Calculated properties

NbOI2-type monolayer of NbOClI (Cl above, I below), without the polar distortion, lattice held at that of the polar form by r2SCAN+rVV10 (remark: not checked against measurements) → ΔE relative to the polar phase 24.13 meV per 8-atom cell